First-principles data

## MgZn₇S₆Se₂ [P3m1, no. 156], +1.5% biaxial strain in the (0001) plane
r²SCAN results
strain normal to the (0001) plane: -0.931 %

## Ba₂ZrTiO₆ [P4mm, no. 99]
PBEsol results
lowest optical phonon at the zone centre (negative if imaginary): 86.93 cm⁻¹
mean electronic relative permittivity: 5.367
long-wavelength refractive index (mean over directions): 2.317
birefringence (extraordinary less ordinary index): -0.087

## Fe₃ZnSi₆ [R-3m, no. 166]
PBE results
formation energy: -0.21 eV/atom

## Cd₃ZnTe₄ [Cm, no. 8]
PBEsol results
calculated smallest direct gap: 0.709 eV

## Pd₂InAl₃ [Fmm2, no. 42], +2% biaxial strain in the (100) plane
PBE results
density of states within about 0.2 eV of the Fermi level: 0.403 states/eV per atom

## HfSnO₄ [Cmmm, no. 65], +1% biaxial strain in the (001) plane
PBE results
energy relative to the unstrained cell: 2.316 meV/atom
mean in-plane stress, positive in tension: 3.160 GPa

## Mg2SnSiO6 [R3]
PBE0 results
calculated band gap: 5.84 eV

## Pd₂Si [P-62m, no. 189], +2.4% uniaxial strain along [1-100]
r²SCAN results
mean transverse strain: -1.024 %